DFT results

[optPBE-vdW] orthorhombic InGaPAs(100) surface in Pmm2, 10.1 Å film (remark: doubtful: it includes the strain energy of another functional's geometry): surface energy = 0.65 J/m2
[r2SCAN] orthorhombic MgVO3(110) surface in Cmcm, 9.3 Å film: net magnetic moment = 0.20 μB/atom
[HISS] tetragonal CdZn2STe2(100) surface in I-4m2, 8.4 Å film: calculated smallest direct gap = 2.400 eV
[r2SCAN+SOC] tetragonal MoPd6Zn in P4/mmm, neutral Zn antisite on the Mo site, 32-atom cell: density of states within about 0.4 eV of the Fermi level = 0.639 states/eV per atom
[r2SCAN] rhombohedral La3SO3 in R-3, As at the S position, 1 in 4: net spin moment of the cell = 1 μB, largest spin moment on one atom = 0.022 μB
[r2SCAN] tetragonal CaLaPd5As2 in P4/mmm, neutral vacant Ca site, 36-atom cell: mean outward shift of the defect site's first shell of neighbours = -0.103 Å, largest shift of a host atom = 0.169 Å
[PET-OMat-S (machine-learned potential)] orthorhombic SrAu2SnSe4(010) surface in I222, 11.8 Å film: surface energy = 0.26 J/m2
[r2SCAN] tetragonal ScPt5Ge in P4/mmm: density of states within about 0.4 eV of the Fermi level = 0.357 states/eV per atom
[HSE03] rhombohedral ZrTa2WC4 in R3m: calculated band gap = 0.00 eV
[HSE06] Rh2NiAl3 in P4/mmm, neutral Al vacancy (8-fold site), 24-atom cell, from the pure elements (remark: doubtful: it includes the strain energy of another functional's geometry): formation energy = 2.84 eV
[HSE06] NbW3S6Se2 in P-6m2, neutral Se vacancy, 36-atom cell, from the pure elements (remark: doubtful: it includes the strain energy of another functional's geometry): formation energy = 2.00 eV
[rVV10] trigonal Sn4S5Te3 in P3m1, Cl at the S position (site 4 of 5), 1 in 15: density of states within about 0.4 eV of the Fermi level = 0.493 states/eV per atom